DFT results

Crystal, Case, Method, Remark, "N 1s core-electron binding energy shift ΔCEBE referenced to defect-free bulk (initial-state model, mean of 2 atoms at a distance of 2.8 Å from the defect centre) [eV]", "N 1s core-electron binding energy shift ΔCEBE referenced to defect-free bulk (initial-state model, mean of 2 atoms at a distance of 2.9 Å from the defect centre) [eV]", "N 1s core-electron binding energy shift ΔCEBE referenced to defect-free bulk (initial-state model, mean of 2 atoms at a distance of 3.4 Å from the defect centre) [eV]", "Initial-state chemical shift of the nitrogen 1s binding energy for one atom 4.1 Å from the centre of the defect, referenced to the perfect lattice [eV]", "Initial-state chemical shift of the nitrogen 1s binding energy for one atom 4.2 Å from the centre of the defect, referenced to the perfect lattice [eV]", "N 1s core-electron binding energy shift ΔCEBE referenced to defect-free bulk (initial-state model, mean of 2 atoms at a distance of 4.4 Å from the defect centre) [eV]"
gallium mononitride (GaN), "vacancy–sulfur complex (VN–SN), charge state 0", r²SCAN, such values missed their lab check, -0.14, -0.12, 0.10, -0.36, -0.23, 0.04